First-principles data

LaRh2NiB in P4/mmm by GGA-PBEsol → volume per atom 14 Å³/atom